Simulation summary

At the ωB97M-V//r2SCAN+rVV10 level, an inhibitor layer of (tert-butyl)(dimethylamino)dimethylsilane (bound by SiMe2(tBu)(NMe2) + H* → SiC6H15* + C2H7N) on methylated amorphous SiO2 with 2.8 × 10¹⁴ Si-CH3/cm² and 1.4 × 10¹⁴ OH/cm² (SiOCH model) (surface cell area 1.45 nm²) (remark: r2SCAN+rVV10 missed its lab check on layers' densities and losses; one more molecule would fit; one patch of a glass that a learned potential made; the slab may have a lower form) shows an areal density at saturation (limit: no sites left, or further molecules bound more than 0.6 eV less strongly than the first) of 0.7 molecules per nm².
At the r2SCAN+rVV10 level, an inhibitor layer of pyridine (bound by pyridine → C5H4N* + ½ H2) on bare (111) face of copper (surface cell area 1.48 nm²) (remark: this method missed its lab check on layers' densities and losses; the full layer is unfavourable at 200 °C and 100 Pa) shows an areal density at saturation (limit: no sites left, or further molecules bound more than 0.5 eV less strongly than the first) of 4.7 molecules per nm².
At the ωB97M-V//r2SCAN+rVV10 level, an inhibitor layer of chlorotrimethylsilane (bound by SiMe3Cl + H* → SiC3H9* + HCl) on amorphous HfO2 surface with an OH density of 6.7 nm⁻² (surface cell area 1.19 nm²) (remark: r2SCAN+rVV10 missed its lab check on layers' densities and losses; one patch of a glass that a learned potential made) shows an areal density at saturation (limit: no sites left, or further molecules bound more than 0.5 eV less strongly than the first) of 3.3 molecules per nm².
According to r2SCAN+rVV10, an inhibitor layer of 1-hexyne (bound by BuCCH → C6H9* + ½ H2) on bare (110) face of molybdenum (surface cell area 1.54 nm²) (remark: this method missed its lab check on layers' densities and losses) has an areal density at saturation (limit: no sites left, or further molecules bound more than 2.0 eV less strongly than the first) of 5.9 molecules per nm².
At the HSE06-D3(BJ)//r2SCAN+rVV10 level, an inhibitor layer of 1,3-dimethylimidazol-2-ylidene (bound by IMe → IMe*) on amorphous Al2O3 surface with an OH density of 7.2 nm⁻² (surface cell area 1.11 nm²) (remark: r2SCAN+rVV10 missed its lab check on layers' densities and losses; one more molecule would fit; one patch of a glass that a learned potential made; the slab has a lower form) shows an areal density at saturation (limit: no sites left, or further molecules bound more than 0.5 eV less strongly than the first) of 0.9 molecules per nm².
At the optB88-vdW//r2SCAN+rVV10 level, an inhibitor layer of benzenethiol (bound by PhSH → C6H5* + S* + ½ H2) on bare (0001) face of ruthenium (surface cell area 1.57 nm²) (remark: r2SCAN+rVV10 missed its lab check on layers' densities and losses; the first product reacted further; this form may be reached only by further steps) shows an areal density at saturation (limit: no sites left, or further molecules bound more than 2.0 eV less strongly than the first) of 1.9 molecules per nm².
At the r2SCAN+rVV10 level, an inhibitor layer of aniline (bound by aniline → C6H6N* + H*, opening a bond of the surface) on Si0.5Ge0.5(100)-(2×1), with one H on each dimer atom (1.22 nm² cell) (remark: this method missed its lab check on layers' densities and losses; this layer may not form) shows an areal density at saturation (limit: no sites left, or further molecules bound more than 0.5 eV less strongly than the first) of 3.3 molecules per nm².
At the rev-vdW-DF2//r2SCAN+rVV10 level, an inhibitor layer of butylphosphonic acid (bound by BuPO3H2 → PC4H10O3* + H*) on clean (001) surface of C54-type TiSi2 (surface cell area 1.57 nm²) (remark: r2SCAN+rVV10 missed its lab check on layers' densities and losses; sensitive to the site; the slab has a lower form) shows an areal density at saturation (limit: no sites left, or further molecules bound more than 1.7 eV less strongly than the first) of 3.8 molecules per nm².
According to HSE06-D3(BJ)//r2SCAN+rVV10, an inhibitor layer of ethanol (bound by EtOH + OH* → C2H5O* + H2O) on amorphous WO3 with 4.1 OH per nm² (a model of tungsten's native oxide) (1.46 nm² cell) (remark: r2SCAN+rVV10 missed its lab check on layers' densities and losses; another form might fill its gaps; one patch of a glass that a learned potential made; this layer may not form) has an areal density at saturation (limit: no sites left, or further molecules bound more than 0.5 eV less strongly than the first) of 3.4 molecules per nm².
According to ωB97M-V//r2SCAN+rVV10, an inhibitor layer of bis(dimethylamino)dimethylsilane (bound by SiMe2(NMe2)2 + H* → SiC4H12N* + C2H7N) on β-phase Si3N4(0001) covered by 6.0 OH and 6.0 NH per nm² (surface cell area 1.50 nm²) (remark: r2SCAN+rVV10 missed its lab check on layers' densities and losses; the slab has a lower form) has an areal density at saturation (limit: no sites left, or further molecules bound more than 0.6 eV less strongly than the first) of 2.0 molecules per nm².
At the r2SCAN+rVV10 level, an inhibitor layer of butylphosphonic acid (bound by BuPO3H2 → PC4H10O3* + ½ H2) on bare W(110) (1.48 nm² cell) (remark: this method missed its lab check on layers' densities and losses; its electronic state is in doubt) shows an areal density at saturation (limit: no sites left, or further molecules bound more than 2.0 eV less strongly than the first) of 5.4 molecules per nm².
According to r2SCAN+rVV10, an inhibitor layer of trimethoxy(propyl)silane (bound by Si(nPr)(OMe)3 → SiC6H15O3* + ½ H2) on bare Pt(111) (1.67 nm² cell) (remark: this method missed its lab check on layers' densities and losses) has an areal density at saturation (limit: no sites left, or further molecules bound more than 0.5 eV less strongly than the first) of 1.8 molecules per nm².
According to r2SCAN+rVV10, an inhibitor layer of diethyl sulfide (bound by Et2S → C2H5S* + C2H5*) on clean TiN(100) (surface cell area 1.78 nm²) (remark: this method missed its lab check on layers' densities and losses) has an areal density at saturation (limit: no sites left, or further molecules bound more than 0.5 eV less strongly than the first) of 2.2 molecules per nm².
At the r2SCAN+rVV10 level, an inhibitor layer of acetylacetone (enol) (bound by Hacac + OH* → C5H7O2* + H2O) on amorphous TiO2 surface with an OH density of 4.1 nm⁻² (surface cell area 1.46 nm²) (remark: this method missed its lab check on layers' densities and losses; one patch of a glass that a learned potential made; sensitive to the site) shows an areal density at saturation (limit: no sites left, or further molecules bound more than 1.0 eV less strongly than the first) of 2.0 molecules per nm².